{"formula": "AcRhO3", "sg": "Pnma", "xc": "r2SCAN", "density [g/cm³]": 9.56, "energy above competing phases [meV/atom]": -83, "cohesive energy [eV/atom]": 5.85}
{"formula": "ZrTaIr6B2", "sg": "Fm-3m", "xc": "r2SCAN", "largest atomic moment [μB]": 0.22, "magnetisation [T]": 0.03, "size of the spin polarisation at Fermi level [%]": 20, "lead of parallel spins over the best other order [meV per magnetic atom]": 1}
{"formula": "monoclinic Y2O3", "sg": "C2/m", "expt.": "Y2O3 (Ia-3): band gap = 5.5 eV", "xc": "HSE06", "computed band gap [eV]": 5.62}
{"formula": "YbThB4C4", "sg": "P4/m", "xc": "r2SCAN", "formation energy [eV per atom]": -0.47}
{"formula": "Ba2Fe5O10", "sg": "P1", "xc": "r2SCAN+U", "density [g/cm³]": 4.88, "energy above competing phases [meV/atom]": 90}
{"formula": "ThAs2O7", "sg": "Cmcm", "xc": "PBE", "formation energy [eV per atom]": -2.02}
{"formula": "Cs2HgNiCl6", "sg": "Fm-3m", "xc": "r2SCAN+rVV10", "net magnetic moment [μB per atom]": 0.00}
{"formula": "Ho6PtAu", "sg": "Amm2", "xc": "r2SCAN", "volume [Å³ per atom]": 27.3}